DFT results

| compound | space group | theory | g(EF) [per eV per atom] |
|---|---|---|---|
| Y3Zn4Sn2 | C2/m, #12 | DFT-r2SCAN | 0.34 |